First-principles data

CCSD(T)//PBE0-D3(BJ) predicts that the gas-phase reaction AsI3 + NH3 → AsI2(NH2) + HI (remark: not checked against measurements; the saddle lies below the separated products; the barrier from the reactants' complex may be much higher) has an apparent enthalpy barrier of the single step at 298 K, relative to infinitely separated reactants of 56.0 kJ mol⁻¹.
PBE0-D3(BJ)//ωB97X-D3(BJ) gives the gas-phase reaction Al(CH3)3 + Si(OCH3)(OSiH3)3 → Al(CH3O)(CH3)2 + Si(CH3)(OSiH3)3 (second reactant: a molecular model of a methoxy group; surface modeled: silica) (remark: not checked against measurements) a singlet TS enthalpy relative to isolated reactants (T = 298 K) of 9.2 kJ mol⁻¹.